Computed values

1. P3121 IrGe4(0001) on Fd-3m ZnRh2O4(111): r²SCAN+rVV10 (remark: this method failed a lab check: work of separation) work of separation (WoS) 2.64 J m⁻²